First-principles data

GeSi2Sn (space group Cc), +1% uniaxial strain parallel to [001]
functional: GFN1-xTB (tight binding)
lowest zone-center optical phonon frequency (negative if imaginary): 45.10 cm⁻¹

Cr2N3V4 (space group C2)
functional: PET-OMat-S (machine-learned potential)
lowest zone-center optical phonon frequency (negative if imaginary): 186.0 cm⁻¹

cubic gallium arsenide, applied [110]–[001] shear of +1.5%
functional: r²SCAN
lowest zone-center optical phonon frequency (negative if imaginary): 264.3 cm⁻¹

Co2GaY2 (space group Immm)
functional: GGA-PBEsol
lowest zone-center optical phonon frequency (negative if imaginary): 127.1 cm⁻¹